Computed values

Q: What does a mean-field microkinetic model on rev-vdW-DF2 (worse than guessing on published processes) give for thermal ALD of Mo5Si3 on Si-terminated Mo5Si3(110) from MoO2Br2, then Si2H6 (doses: 10 Pa for 2 s then 100 Pa for 10 s, with 5 s purges) (remark: this model missed its lab check; some by-products' volatility is assumed; saturation is unsure, as dense layers rebuild the surface; no growth of Mo5Si3, with solid SiO2 favoured; that may be false, as this functional puts deposition too far uphill)?
A: The net Mo growth per cycle (400 °C) is 0.00 atoms/nm² and the net Si growth per cycle (400 °C) is 0.00 atoms/nm².